1. Rh2PdGa2 (P4/mbm): DFT-r2SCAN optical reflectivity R at 450 nm 50 %, optical reflectivity R at 550 nm 62 %, optical reflectivity R at 633 nm 64 %, optical reflectivity R at 650 nm 64 %